Simulation summary

[BEEF-vdW] AuBiIn [F-43m]: lowest zone-centre optic mode frequency (negative when imaginary) = 68.93 cm-1
[r2SCAN meta-GGA] CoNi2Al [R-3m], constrained to the CoNi2Cu lattice: net magnetization = 0.7 Bohr magnetons per atom